DFT results

La3CrWO6S3 (P63/m), neutral La vacancy, La-rich by r²SCAN -> E_f 11.06 eV
strontium palladium phosphide SrPd2P2 (I4/mmm, #139), neutral V_Pd, Pd-rich by r²SCAN -> E_f 0.80 eV
langasite Ba3Fe3NbSi2O14, neutral V_Nb, Nb-rich by r2SCAN+U -> E_f 14.45 eV
strontium silver vanadium oxide SrAg2V4O12 (P4/nbm, #125), neutral Va_Sr, Sr-rich by r²SCAN -> E_f 10.29 eV
grossite CaAl4O7, neutral V_Al, site 8f at 0.12 0.44 0.74, Al-rich by r²SCAN -> E_f 12.60 eV
cobalt aluminum silicide Co2AlSi2 (P-3m1, #164), neutral V_Al, Al-rich by r²SCAN -> E_f 2.44 eV
Au (Fm-3m, #225), neutral V_Au, Au-rich by r²SCAN -> E_f 0.46 eV; vs experimental value: Au (Fm-3m): vacancy formation energy = 0.97 eV (mean of at least ten determinations)
SrAu2In2 (Pnma), neutral Au vacancy, site 4c at 0.41 0.25 0.48, Au-rich by r²SCAN -> E_f 1.00 eV
ordered Mg0.5Zn0.5O (R-3m, #166), neutral V_Zn, Zn-rich by r²SCAN -> E_f 5.43 eV
Ba4Ir3O10 (Cmce), neutral Ir vacancy, site 4a at 0 0 0, Ir-rich by r²SCAN -> E_f 0.56 eV
manganese iron germanide MnFe2Ge3 (Cmmm, #65), neutral V_Ge, site 2b at 0.5 0 0, Ge-rich by r²SCAN -> E_f 1.97 eV
NiP4O11 (P21/c, #14), neutral V_P, site 4e at 0.33 0.63 0.04, P-rich by r2SCAN+U -> E_f 9.86 eV
samarium erbium yttrium phosphide Sm2ErYP4 (P2/m, #10), neutral V_Er, Er-rich by r²SCAN -> E_f 7.66 eV
bismuth manganese telluride Bi2MnTe4 (R-3m, #166), neutral V_Te, site 6c at 0 0 0.13, Te-rich by r2SCAN+rVV10 -> E_f 1.75 eV
potassium sodium aluminum phosphide K2NaAlP2 (Ibam, #72), neutral V_Na, Na-rich by r2SCAN+rVV10 -> E_f 1.72 eV
molybdenum carbide Mo2C (P-31m, #162), neutral V_C, site 2d at 1/3 2/3 0.5, C-rich by r²SCAN -> E_f 0.59 eV